Crystal	Symmetry	Case	Theory	Remark	Result
RuTi	Pm-3m, #221	lithium substituting for titanium (Li_Ti)	RPBE on r2SCAN geometries	not checked against measurements; may not be converged with the cell's size	solution energy of Li relative to bulk Li and bulk Ti 1.41 eV
amorphous InGaZnO4 with 6.9 OH/nm²	-	band of the symmetric Zn-O stretch of O bonded to Al and two Zn (mixed with the Zn-O stretch of OH bonded to two Zn; In-O stretch of OH bonded to Al and In; one mode per cell) at the reacting site after the step O-AlCl2* + H2O → O-AlCl(OH)* + HCl (earlier: AlCl3 monomer binds at O-H and loses Cl as HCl), 1.2 nm² cell	DFT (PBEsol)	not checked against measurements; one small patch, and a learned potential made the glass; the product may have lower forms; less sure, as it couples to atoms that were held	IR intensity per cell with the field normal to the surface 37 km/mol
amorphous gallium zinc oxide with an atomic Ga:Zn ratio of 1:5	-	defect-free	r2SCAN with semicore states	such values missed their lab check; a learned potential made the glass	mean absolute C_Q(¹⁷O), avg. of 7 quenched samples 3.01 MHz; mean absolute C_Q(¹⁷O), min. of 7 quenched samples 2.86 MHz; mean absolute C_Q(¹⁷O), max. of 7 quenched samples 3.09 MHz; 1σ spread in mean magnitude of C_Q for ¹⁷O between 7 independently quenched samples 0.08 MHz; mean size of the quadrupole coupling C_Q of ⁶⁷Zn, mean over 7 quenched samples 23.0 MHz; mean size of the quadrupole coupling C_Q of ⁶⁷Zn, lowest of 7 quenched samples 21.9 MHz
IrSi	Pnma	Ru migration by the interstitial mechanism, axes b < a < c	r2SCAN meta-GGA	-	QTAIM charge of Ru in the ground-state configuration -1.15 e; Ru magnetic moment in the lowest-energy configuration 0 Bohr magnetons; defect-induced volume change upon relaxation, lowest-energy state 18.4 Å³; shortest Ru-Si distance in the lowest-energy state 2.25 angstrom; shortest Ru-Ir distance in the lowest-energy state 2.60 angstrom
alpha-quartz silicon dioxide	-	lithium–boron complex (Li_i–B_Si), charge -1, spin 1/2, about C1 symmetry, nucleus: Si with 4 O at 1.60 to 1.63 Å, 3.17 Å from the atom with the most spin	DD-PBE0 on HSE06 geometries	this charge is never the stable one	net unpaired spin inside the atomic Voronoi polyhedron 0.012 electrons
Be-doped GaAlAs2 (P-4m2, 3.12% of Ga sites substituted, 3.4×10²⁰ cm⁻³)	-	ordered alloy, periodic array of neutral dopants, at the undoped r2SCAN lattice, no spin-orbit coupling	r2SCAN meta-GGA	the same calculation in HSE06 missed its lab check	c-axis optical effective mass of the pure host with the Fermi level rigidly shifted to give the same hole density 0.465 mₑ; m*_opt ⊥ c (rigid-band model of the undoped host at the same hole density) 0.469 mₑ
Si on Ru's site in amorphous Ru50Zr50	-	mean over sites	r2SCAN meta-GGA	not checked against measurements; a learned potential made the glass	energy of substitution with Si and Ru chemical potentials taken from the bulk elements -1.05 eV
amorphous In2O3	-	In atom (bonded to 6 O at 2.11 to 2.27 Å), defect-free, quenched sample 5	LAK on r2SCAN geometries	such values missed their lab check, which had only other elements; a learned potential made the glass	¹¹⁵In quadrupolar coupling constant C_Q -140 MHz
reaction SiH4* → SiH3* + H* on Si-terminated CoSi2(111) precovered with 2.7 Me-amd per nm²	-	1.49 nm² cell, Me-amd: N,N'-dimethylacetamidinate	harmonic transition-state theory on optB88-vdW//rev-vdW-DF2	the same calculation in rev-vdW-DF2 missed its lab check on clean surfaces' barriers; the layer has a lower arrangement that the search missed; counts from the reactant's rearranged layer	common logarithm of the reaction probability per surface collision from the gas phase at 300 °C, layer blocking not included -6.8
amorphous In-Zn oxide (In:Zn = 1:3)	-	O atom (neighbours Zn at 1.92 Å (which has 4 O), Zn at 1.93 Å (4 O), In at 2.06 Å (5 O), Zn at 2.32 Å (4 O); 3.52 Å from the defect) at an O vacancy (charge +2; the missing O was bonded to 2 In and 1 Zn; nearest metals In at 2.4 Å, In at 2.4 Å, Zn at 2.7 Å, Zn at 3.0 Å and Zn at 3.4 Å), 1 eV broadening, energy scale calibrated to ZnO's measured peak	r2SCAN with a full core hole	such values missed their lab check; a learned potential made the glass	onset energy of the oxygen K-edge NEXAFS spectrum at the 0.25 Mb level 531.72 eV; center of gravity of the O K-edge absorption from 528 to 548 eV 538.55 eV; O K-edge XAS peak position (1st of 3 peaks) 534.2 eV; energy position of oxygen K-edge XANES peak 2 of 3 536.9 eV; energy of the 3rd of 3 peaks in the O K-edge XAS spectrum 540.7 eV
hydrogen-terminated silicon (110) with one Si-H bond per top-layer atom	-	etch step (*Si)Si(OH)3 + H2O(g) → *SiH + Si(OH)4(g) (H2O breaking the last Si-Si back bond; once the site has reacted with 2 H2O), 1.25 nm² cell	transition-state theory on HSE06-D3(BJ)//r2SCAN+rVV10 with a CCSD(T) cluster correction	r2SCAN+rVV10 missed its lab check on barriers	log base 10 of the number of barrier crossings per second per open site from the gas at 25 °C and 1 Torr -13.1; log base 10 of the number of barrier crossings per second per open site from the gas at 250 °C and 1 Torr -6.8; log base 10 of the number of barrier crossings per second per open site from the gas at 600 °C and 1 Torr -3.4; log10(k/s⁻¹) for barrier crossing from the adsorbed state at 25 °C -9.0; log10(k/s⁻¹) for barrier crossing from the adsorbed state at 250 °C -0.2; log10(k/s⁻¹) for barrier crossing from the adsorbed state at 600 °C 4.5
perovskite cell of 8 BaTiO3 units with co-substitution of 2 Ba by Bi and 2 Ti by Sc	-	one quasi-random cell, stress-free, space group Cm, pseudocubic axes a ≤ b ≤ c	DFT (PBEsol)	not checked against measurements; the cell is polar, so this may be a frozen ferroelectric's response; includes local shifts around the defects	ionic polarization calculated from formal charges 40.6 μC/cm²
bare TiN(100)	-	surface Ti atom (bonded to 5 N, and to O of the adsorbate; 0.1 Å below the adsorbate-free surface's top heavy atom; one of 4 alike) beside the adsorbed product of the step W(CO)6 → W(CO)5* + CO*, coverage 0.86 per nm²	RPBE ΔSCF on r2SCAN+rVV10 geometries	its lab check passed, but had no case like this; the program warned about the relaxation's electronic state; the product may have lower forms	Ti 2p3/2 CLS relative to the substrate component 0.19 eV
capacitor at V = 0 (film: wurtzite Al0.67Sc0.33N (0001), both electrodes: RhAl (001) with Rh termination)	-	8 cation planes thick, ordered alloy with zigzag chains of the rarer cation, CsCl-type RhAl strained to fit the film, abrupt single-domain model, polarized from bottom to top, with one N moved from the film's outermost layer into the electrode at the top interface, one per 83 Å², neutral cell, planes counted from the interface that the polarization points away from	r2SCAN+rVV10	not checked against measurements; the electrode is strained by up to 5.3%	out-of-plane polar shift between the cation and anion sublattices at cation layer 7 0.47 angstrom; out-of-plane polar shift between the cation and anion sublattices at cation layer 8 0.56 angstrom
interstitial oxygen near the interface between amorphous Al2O3 and the underlying amorphous InGaZnO4	-	0.9 Å into the amorphous Al2O3 from interface 2, bonded to 2 O at charge +2, bonded to 3 Al at charge -2	HSE06 hybrid DFT	one site in one model; not converged with the cell's size; this method missed its lab check	U_eff = E(q+1) + E(q−1) − 2E(q) at q = -1 -0.77 eV
amorphous In-Zn oxide (In:Zn = 1:5)	-	O atom (bonded to 4 Zn at 1.93 to 2.00 Å), defect-free, quenched sample 5	LAK on r2SCAN geometries	such values missed their lab check; a learned potential made the glass	C_Q(¹⁷O) -1.66 MHz
outward diffusion of B at the Rh(100) surface	-	1.7 B atoms/nm², from its most stable site 2.15 to 4.3 Å deep to that up to 2.15 Å deep	RPBE + harmonic transition-state theory on rescaled rev-vdW-DF2 geometries and vibrations	not checked against measurements	log₁₀(k/s⁻¹) at 200 °C -5.8; log₁₀(k/s⁻¹) at 300 °C -2.5; log₁₀(k/s⁻¹) at 400 °C -0.1
cleavage of the Si–N bond of the silicon nitride cluster model SiF3-N(SiH3)2 by H3PO4 in aqueous solution	-	2 further explicit waters, etchant at 1 mol/L, associative path	ωB97M-V/SMD//B3LYP-D4	this method missed its lab check	electronic energy of the post-reaction complex with respect to the separated reactants -84.6 kJ mol⁻¹
amorphous Ga-Zn oxide (Ga:Zn = 1:1)	-	O atom (bonded to 1 Ga and 3 Zn; 2.84 Å from the defect) at an O vacancy (charge 0; the missing O was bonded to 1 Ga and 2 Zn; nearest metals Ga at 1.5 Å, Zn at 1.8 Å, Zn at 2.1 Å, Ga at 2.8 Å and Ga at 3.3 Å)	LAK on r2SCAN geometries	such values missed their lab check; a learned potential made the glass	C_Q(¹⁷O) 3.23 MHz
the reaction Ni(iPr-amd)2* → Ni(iPr-amd)* + iPr-amd* on Al/Ni-terminated NiAl(110) precovered with 0.6 iPr-amd per nm²	-	1.64 nm² cell, iPr-amd: N,N'-diisopropylacetamidinate	rev-vdW-DF2	this method missed its lab check on clean surfaces' barriers; the layer rearranges into a higher form than its reference, and a lower one may exist; the barrier may be far too high, as the path may not begin at the reactant's lowest pose; the barrier may be far too high, as the top wasn't joined to the reactant; no saddle, as the path falls straight to the products	maximum energy along the proposed reaction path, relative to the adsorbed reactant 0.84 eV
wurtzite aluminum nitride	-	hafnium–hafnium complex (Hf_Al–Hf_Al), charge 0, spin 1, about Cs symmetry, nucleus: Al with 4 N at 1.88 to 1.89 Å, 3.27 Å from the atom with the most spin, mean of 2 alike	r2SCAN on HSE06 geometries	the ground state is unsure; the isotropic part lacks core polarization	²⁷Al isotropic hyperfine coupling constant 11.0 MHz; axial part b of the aluminum-27 hyperfine interaction (A∥ = A_iso + 2b) 0.80 MHz
gas-phase reaction MoO2BrF + HF → MoO2F2 + HBr	-	-	transition-state theory with Eckart tunneling on ωB97M-V//ωB97X-D3(BJ)	this method missed its lab check on rates	log10 of the ratio of reaction rate to collision rate at 100 °C in the high-pressure limit -10.1; log10 of the ratio of reaction rate to collision rate at 200 °C in the high-pressure limit -8.8; log10 of the ratio of reaction rate to collision rate at 300 °C in the high-pressure limit -8.0; log10 of the ratio of reaction rate to collision rate at 400 °C in the high-pressure limit -7.4
amorphous gallium zinc oxide with an atomic Ga:Zn ratio of 2:1	-	O atom (bonded to 2 Ga and 1 Zn at 1.82 to 2.20 Å), defect-free, quenched sample 3	LAK on r2SCAN geometries	such values missed their lab check; a learned potential made the glass	C_Q(¹⁷O) 4.21 MHz
the reaction WOCl4* → WOCl3* + Cl* on Si-terminated tetragonal WSi2(112) precovered with 3.2 N(CH3)2 per nm²	-	1.24 nm² cell	rev-vdW-DF2	this method missed its lab check on clean surfaces' barriers; the layer rearranges into a higher form than its reference, and a lower one may exist	intrinsic activation energy of the surface step, from the adsorbed reactant 1.07 eV
gaseous B(OiPr)2	-	name: diisopropoxoboron	G0W0@ωB97X-D3(BJ)//ωB97X-D3(BJ)	not checked against measurements	negative of the energy of occupied level 13 relative to vacuum, counted from the highest, degenerate levels grouped 15.0 eV; negative of the energy of occupied level 14 relative to vacuum, counted from the highest, degenerate levels grouped 15.4 eV; negative of the energy of occupied level 15 relative to vacuum, counted from the highest, degenerate levels grouped 15.6 eV; negative of the energy of occupied level 16 relative to vacuum, counted from the highest, degenerate levels grouped 15.9 eV; negative of the energy of occupied level 17 relative to vacuum, counted from the highest, degenerate levels grouped 17.4 eV; negative of the energy of occupied level 18 relative to vacuum, counted from the highest, degenerate levels grouped 18.0 eV
C substituting for O, with H added, near the a-Al2O3/a-In3GaZn2O8 interface	-	2.3 Å into the amorphous In3GaZn2O8 from interface 1	r2SCAN meta-GGA	one site in one model; one charge is only metastable; includes a wider rearrangement of the stack; its depth differs with its charge; the same calculation in HSE06 missed its lab check	(+3/+2) charge transition level above the a-In3GaZn2O8 VBM 3.18 eV
corundum (aluminum oxide)	-	tantalum substituting for aluminum (Ta_Al), charge -1, spin 3/2, about C3 symmetry, nucleus: O with 3 Al at 1.79 to 1.92 Å and 1 Ta at 2.11 Å, 2.11 Å from the atom with the most spin, mean of 3 alike	r2SCAN on HSE06 geometries	in a test radical the isotropic part was over 25% off the all-electron value	isotropic ¹⁷O hyperfine constant A_iso -3.26 MHz; anisotropic ¹⁷O hyperfine coupling constant b (A∥ = a + 2b) 1.90 MHz
indium(III) phosphide	F-43m, #216	ordered substitutional alloy with As occupying 1/8 of the P sites, neutral In8P7As cell of symmetry F-43m, in shear on (111) along [11-2], other stresses relaxed	r2SCAN meta-GGA	-	length of the most stretched In–As bond at 17.5% shear strain 2.632 angstrom; length of the most stretched In–As bond at 21% shear strain 2.641 angstrom; length of the most stretched In–As bond at 24.5% shear strain 2.650 angstrom; length of the most stretched In–As bond at 28% shear strain 2.661 angstrom; length of the most stretched In–As bond at 31.5% shear strain 2.673 angstrom; length of the most stretched In–As bond at 35% shear strain 2.689 angstrom
polar orthorhombic (Pca21) HfO2 with Sn on 6.25% of the cation sites	-	(001) film at +2% biaxial strain, one quasi-random Hf30Sn2O64 cell, uniform polarization reversal with oxygen crossing the cation planes, through Pbcm	HSE06 on r2SCAN+rVV10 geometries	not checked against measurements	energy barrier to polarisation reversal, ΔE_b 214.5 meV per formula unit
substitutional F at the O site in a-InGaZnO with In:Ga:Zn = 1:1:2	-	at an O site originally bonded to Zn at 1.98 Å, In at 2.11 Å, Zn at 2.13 Å, In at 2.21 Å	HISS	a learned potential made the glass; not checked against measurements; one site in one model	Fermi level, counted upwards from the conduction band minimum, at which the ion takes two electrons and parts into a neutral O vacancy and a distant ion (charge +1) 0.41 eV
reaction HI* + O* → OH* + I* on Al/Cu-terminated η2-CuAl(001) (axes b < c < a)	-	-	r2SCAN+rVV10//rev-vdW-DF2	the same calculation in rev-vdW-DF2 missed its lab check	ΔE‡ from the separately adsorbed reactants 0.11 eV
c-boron arsenide	-	silicon–carbon complex (Si_B–C_As), charge 0, C3v symmetry, atom: the defect's C, with 3 B and 1 Si as neighbours	r2SCAN meta-GGA	-	largest eigenvalue of the on-site force-constant matrix (all other atoms held fixed) 22.2 eV/Å²; self-force constant along the middle principal axis with the rest of the lattice frozen 17.4 eV/Å²; on-site IFC (softest axis, other atoms fixed) 17.3 eV/Å²